With scalar-relativistic ωB97M-V, we obtain for a pair of neutral Tc and Pt atoms in vacuum (lowest-energy state found, zero impact parameter, as a function of c.m. collision energy) (remark: not checked against measurements) an internuclear separation at closest approach for E = 300 eV of 0.961 Å, an internuclear separation at closest approach for E = 1000 eV of 0.731 Å and an internuclear separation at closest approach for E = 3000 eV of 0.536 Å.

With scalar-relativistic r²SCAN, we obtain for a pair of neutral Ga and Tl atoms in vacuum (lowest-energy state found, zero impact parameter, as a function of c.m. collision energy) (remark: not checked against measurements) an internuclear separation at closest approach for E = 300 eV of 0.924 Å, an internuclear separation at closest approach for E = 1000 eV of 0.681 Å and an internuclear separation at closest approach for E = 3000 eV of 0.502 Å.

Calculations on a pair of neutral Ga and Y atoms in vacuum (lowest-energy state found, zero impact parameter, as a function of c.m. collision energy) with scalar-relativistic LDA (remark: not checked against measurements) yield an internuclear separation at closest approach for E = 1 eV of 1.989 Å, an internuclear separation at closest approach for E = 3 eV of 1.856 Å, an internuclear separation at closest approach for E = 10 eV of 1.616 Å, an internuclear separation at closest approach for E = 30 eV of 1.359 Å, an internuclear separation at closest approach for E = 100 eV of 1.073 Å and an internuclear separation at closest approach for E = 300 eV of 0.827 Å.

Calculations on a pair of neutral Rb and Tc atoms in vacuum (lowest-energy state found, zero impact parameter, as a function of c.m. collision energy) with scalar-relativistic CCSD(T) (remark: not checked against measurements) yield an internuclear separation at closest approach for E = 3000 eV of 0.4647 Å.

With scalar-relativistic PBE0, we obtain for a pair of neutral Ne and Pb atoms in vacuum (lowest-energy state found, zero impact parameter, as a function of c.m. collision energy) (remark: not checked against measurements; lacks spin-orbit coupling, which matters here) an internuclear separation at closest approach for E = 1 eV of 2.108 Å, an internuclear separation at closest approach for E = 3 eV of 1.839 Å, an internuclear separation at closest approach for E = 10 eV of 1.546 Å, an internuclear separation at closest approach for E = 30 eV of 1.289 Å and an internuclear separation at closest approach for E = 100 eV of 1.019 Å.

Calculations on a pair of neutral Mn and Ga atoms in vacuum (lowest-energy state found, zero impact parameter, as a function of c.m. collision energy) with scalar-relativistic ωB97M-V (remark: not checked against measurements) yield an internuclear separation at closest approach for E = 1 eV of 2.041 Å, an internuclear separation at closest approach for E = 3 eV of 1.802 Å, an internuclear separation at closest approach for E = 10 eV of 1.520 Å, an internuclear separation at closest approach for E = 30 eV of 1.266 Å, an internuclear separation at closest approach for E = 100 eV of 0.990 Å and an internuclear separation at closest approach for E = 300 eV of 0.754 Å.

With scalar-relativistic r²SCAN, we obtain for an isolated pair of neutral Al and Pd atoms (lowest electronic state found, head-on collision, by centre-of-mass energy) (remark: not checked against measurements) an internuclear separation at closest approach for E = 1000 eV of 0.521 Å and an internuclear separation at closest approach for E = 3000 eV of 0.3512 Å.

With scalar-relativistic CCSD(T), we obtain for a pair of neutral Zn and Sr atoms in vacuum (lowest-energy state found, zero impact parameter, as a function of c.m. collision energy) (remark: not checked against measurements; less sure, as one determinant describes the pair poorly) an internuclear separation at closest approach for E = 10 eV of 1.740 Å and an internuclear separation at closest approach for E = 30 eV of 1.373 Å.

Calculations on a pair of neutral Ne and Na atoms in vacuum (lowest-energy state found, zero impact parameter, as a function of c.m. collision energy) with scalar-relativistic Hartree-Fock (remark: not checked against measurements) yield an internuclear separation at closest approach for E = 1 eV of 1.778 Å, an internuclear separation at closest approach for E = 3 eV of 1.517 Å, an internuclear separation at closest approach for E = 10 eV of 1.260 Å, an internuclear separation at closest approach for E = 30 eV of 1.035 Å, an internuclear separation at closest approach for E = 100 eV of 0.748 Å and an internuclear separation at closest approach for E = 300 eV of 0.4975 Å.

With scalar-relativistic LDA, we obtain for an isolated pair of neutral Ti and Ta atoms (lowest electronic state found, head-on collision, by centre-of-mass energy) (remark: not checked against measurements) an internuclear separation at closest approach for E = 300 eV of 0.832 Å, an internuclear separation at closest approach for E = 1000 eV of 0.616 Å and an internuclear separation at closest approach for E = 3000 eV of 0.4422 Å.

With scalar-relativistic PBE0, we obtain for an isolated pair of neutral P and W atoms (lowest electronic state found, head-on collision, by centre-of-mass energy) (remark: not checked against measurements) an internuclear separation at closest approach for E = 1000 eV of 0.571 Å and an internuclear separation at closest approach for E = 3000 eV of 0.4022 Å.

With scalar-relativistic ωB97M-V, we obtain for a pair of neutral Li and I atoms in vacuum (lowest-energy state found, zero impact parameter, as a function of c.m. collision energy) (remark: not checked against measurements) an internuclear separation at closest approach for E = 1000 eV of 0.3395 Å and an internuclear separation at closest approach for E = 3000 eV of 0.2061 Å.